Simulation summary

GGA-PBEsol gives BaAu2SnSb in I-4m2 an average DOS within approximately ±0.4 eV of the Fermi level of 0.402 states/eV per atom.
MS-B86bl gives La5GaAl2 in I4/mcm an average DOS within approximately ±0.4 eV of the Fermi level of 1.041 states/eV per atom.
optPBE-vdW predicts that TaNbS4 in Pm (remark: doubtful: the cells may differ in a second way, such as a distortion that only some of them made, so their differences needn't come from the stated change) has an average DOS within approximately ±0.4 eV of the Fermi level of 0.671 states/eV per atom and a ΔE_mix vs. R3m TaS2 and R3m NbS2 of -2.993 meV/atom.
HSE06 predicts that Pt2Te3 in R-3m has an average DOS within approximately ±0.4 eV of the Fermi level of 0.224 states/eV per atom.
GGA-PBEsol gives the neutral Ge vacancy (V_Ge) (5-fold site) in Sr2Pt4AlGe3 in P-4m2 (30-atom cell) an average DOS within approximately ±0.4 eV of the Fermi level of 0.510 states/eV per atom.
SCAN predicts that NbW3S5Te3 in P3m1 has an average DOS within approximately ±0.4 eV of the Fermi level of 0.275 states/eV per atom.
HSE06 predicts that a neutral O interstitial defect (O_i) in La2H5 in I41/amd (28-atom cell) (remark: doubtful: the average over energy may be far from the value at the Fermi level itself, and can even change the other way) has an average DOS within approximately ±0.4 eV of the Fermi level of 0.092 states/eV per atom.
rVV10 gives Ti4CoNiAl5 in Pm an average DOS within approximately ±0.4 eV of the Fermi level of 0.661 states/eV per atom.
HSE06 predicts that the neutral Cu vacancy (V_Cu) in NbCuAl2 in P4/mmm (32-atom cell) has an average DOS within approximately ±0.4 eV of the Fermi level of 0.222 states/eV per atom.
HSE06 predicts that MgYScAl in F-43m has an average DOS within approximately ±0.4 eV of the Fermi level of 0.479 states/eV per atom.
r²SCAN gives a neutral Pt vacancy (site 1 of 5) in Pt5Se8Te2 in P3m1 (45-atom cell) an average DOS within approximately ±0.4 eV of the Fermi level of 0.298 states/eV per atom.
HSE06 gives Be at the Si position (Be_Si) in Hf3Si2 in P4/mbm (1 in 12) an average DOS within approximately ±0.4 eV of the Fermi level of 0.535 states/eV per atom.